DFT results

When CdZn4Se5 (space group R3m) (-1.5% biaxial strain in the (0001) plane, other dimensions held) is calculated with WC, the electron effective mass is 0.10 m_0.